{"compound": "monolayer Al₂SSe₂ in the α-In₂Se₃ structure with atomic sequence Se–Al–S–Al–Se from bottom to top", "system": "in a form that is polar, but stacked as AbBaC, on the polar form's lattice", "method": "GGA-PBEsol", "remark": "not checked against measurements", "energy difference ΔE with respect to the polar phase [meV per 5-atom cell]": 9.52}